First-principles data

perovskite BaTiO3 supercell of 8 formula units with 1 Ti replaced by Ga and another 1 by Ta, most stable of the configurations tested, unstressed, monoclinic Cm by r2SCAN+rVV10 (remark: not checked against measurements) -> average Ga–ligand bond length 2.043 Å, shortest Ga bond length 2.034 Å, CN_eff(Ga) 6, max. Ga displacement from ideal site 0.04 Å, max. O displacement from ideal site 0.06 Å